## AgSb$_{3}$S$_{6}$ (space group P-1), at the lattice parameters of AgBi$_{3}$S$_{6}$
DFT (r2SCAN) results
softest optical mode frequency at q = 0 (negative if unstable): -51.41 cm⁻¹

## MoPd$_{3}$ (space group I4/mmm)
SevenNet-0 (machine-learned potential) results
elastic stiffness constant C$_{44}$: 67.23 GPa
Voigt-Reuss-Hill Poisson ratio ν$_{VRH}$: 0.410
aggregate compressional wave velocity V$_{P}$: 4.665 km s⁻¹
shear sound speed (polycrystalline): 1.822 km s⁻¹
Debye temperature derived from elastic moduli: 247.7 K

## TiCd$_{2}$ (space group P4/nmm), at the lattice parameters of TiAg$_{2}$
DFT-LDA results
theoretical E$_{g}$: 0.0 eV

## BaPbBO3Br (space group P3), -2.4% biaxial strain in the (0001) plane
DFT (r2SCAN) results
out-of-plane strain ε$_{⊥}$ for the (0001) orientation: 2.829 %

## BaAuCu (space group P-6m2)
DFT-LDA results
theoretical E$_{g}$: 0.0 eV

## Ta (elemental tantalum) (space group Im-3m), biaxial ε$_{∥}$ = -1.5%, (111) plane
DFT (r2SCAN) results
basal-plane ρλ: 4.305 10⁻¹⁶ Ω m²
bulk resistivity × MFP, c direction: 4.198 10⁻¹⁶ Ω m²
E$_{strain}$: 7.197 meV/atom
mean in-plane stress (negative in compression): -4.564 GPa

## Nb$_{3}$Rh (space group Fm-3m)
HSEsol results
remark: doubtful: it includes the strain energy of another functional's geometry
relative energy vs. the Pm-3n polymorph: 109.2 meV/atom

## SrScGa (space group P4/nmm)
DFT (PBEsol) results
elastic stiffness constant C$_{33}$: 61.14 GPa
elastic stiffness constant C$_{44}$: 18.97 GPa
Voigt-Reuss-Hill Poisson ratio ν$_{VRH}$: 0.272
aggregate compressional wave velocity V$_{P}$: 4.122 km s⁻¹
shear sound speed (polycrystalline): 2.307 km s⁻¹
Debye temperature derived from elastic moduli: 252.8 K

## double perovskite Sr2AlTaO6 (space group Fm-3m), at 4 GPa
DFT (PBEsol) results
softest optical mode frequency at q = 0 (negative if unstable): -48.52 cm⁻¹

## Cu$_{2}$Si (space group Cmcm)
DFT (r2SCAN) results
theoretical density: 7.215 g/cc
mean distance to the closest neighbouring atom: 2.486 Å
lattice parameter along the a axis: 7.486 Å
lattice parameter b: 4.337 Å
lattice parameter c: 4.400 Å
shortest interatomic distance involving Cu: 2.485 Å

## Ga$_{2}$Al$_{4}$N$_{3}$P$_{3}$ (space group Cm)
PET-MAD-S 1.6 (machine-learned potential) results
Debye temperature derived from elastic moduli: 601.0 K

## HgCd$_{2}$S$_{3}$ (space group I-4m2)
DFT (PBEsol) results
theoretical minimum direct band gap: 0.437 eV

## AlB$_{3}$N$_{4}$ (space group P-4m2), +3.6% biaxial strain parallel to (001), zero out-of-plane strain
r2SCAN+D3(BJ) results
theoretical minimum direct band gap: 3.824 eV

## LiCdP (space group R-3m)
DFT (r2SCAN) results
theoretical density: 4.355 g/cc
mean distance to the closest neighbouring atom: 2.582 Å
lattice parameter along the a axis: 4.323 Å
lattice parameter c: 21.25 Å
avg. NN distance at the Cd site (4 neighbors): 2.677 Å

## thortveitite-type scandium digermanate (space group C2/m), biaxial ε$_{∥}$ = -3%, (100) plane
DFT (PBEsol) results
remark: without LO-TO splitting
highest Γ-point phonon frequency: 1000 cm⁻¹

## Cd$_{3}$Zn$_{2}$SSe$_{4}$ (space group R3m)
hybrid DFT (HSE06) results
theoretical minimum direct band gap: 1.649 eV
harmonic mean of the directional hole effective masses: 0.371 mₑ

## Sr$_{2}$HfS$_{4}$ (space group I4/mmm)
DFT (PBEsol) results
remark: doubtful
m$_{e}$*: 0.22 mₑ

## SiGe (space group R-3m), biaxial ε$_{∥}$ = -0.75%, (0001) plane
DFT (r2SCAN) results
lattice parameter along the a axis: 3.894 Å
lattice parameter c: 19.28 Å
theoretical density: 3.964 g/cc
mean distance to the closest neighbouring atom: 2.386 Å
minimum first-shell distance around Ge: 2.399 Å
longest Ge–X distance (X = first-shell neighbor): 2.411 Å

## In$_{7}$P$_{2}$As$_{2}$Sb$_{3}$ (space group R3m), -1.2% strain applied along the [0001] axis
PET-OMat-S (machine-learned potential) results
softest optical mode frequency at q = 0 (negative if unstable): 20.00 cm⁻¹

## Y2CN2O2 (space group P63/mmc), +2.25% uniaxial strain along [0001]
DD-r2SCANH results
theoretical E$_{g}$: 6.3 eV

## Y2ScInN4 (space group Cmmm)
DFT (r2SCAN) results
longest Y–X distance (X = first-shell neighbor): 2.382 Å

## AgRhS$_{2}$ (space group R-3m)
DFT (PBEsol) results
atomic volume: 19 Å³/atom

## Cr$_{2}$Sn (space group I4/mmm)
DFT (r2SCAN) results
softest optical mode frequency at q = 0 (negative if unstable): 180.4 cm⁻¹

## Y4InGaN6 (space group P2/m)
hybrid DFT (HSE06) results
theoretical density: 6.502 g/cc
mean distance to the closest neighbouring atom: 2.335 Å
lattice parameter along the a axis: 5.855 Å
lattice parameter b: 3.386 Å
lattice parameter c: 8.040 Å
interaxial angle β in the conventional cell: 90.15 degrees

## CsSrI$_{3}$ (cesium strontium iodide) (space group Cmcm)
DFT (PBEsol) results
theoretical E$_{g}$: 3.7 eV

## ZrPt2S5Se (space group P3m1)
rVV10 results
remark: doubtful: the gap is so narrow that the bands may be inverted
m$_{e}$*: 0.51 mₑ

## Fe$_{6}$Co$_{3}$SiGe$_{2}$ (space group C2/m)
PET-OMat-S (machine-learned potential) results
incompressibility: 160 GPa

## Heusler YCu$_{2}$In
hybrid DFT (HSE06) results
density of electronic states g(E) within roughly 0.2 eV on either side of the Fermi level: 0.271 states/eV per atom
Fermi velocity averaged over the Fermi surface: 8.154 10⁵ m/s

## TeSe$_{2}$ (space group R-3m), biaxial ε$_{∥}$ = +3%, (0001) plane
r2SCAN+D3(BJ) results
out-of-plane strain ε$_{⊥}$ for the (0001) orientation: -2.845 %

## SnPbGe$_{3}$Si$_{3}$ (space group Pm), biaxial ε$_{∥}$ = +0.8%, (001) plane
PBEsol0 results
theoretical E$_{g}$: 0.9 eV

## Rb2Na2SeTe (space group P4mm)
r2SCAN+D3(BJ) results
m$_{e}$*: 0.26 mₑ

## CuHg$_{2}$AlSe$_{4}$ (space group I-4)
hybrid DFT (HSE06) results
ΔE$_{f}$: -0.6 eV atom⁻¹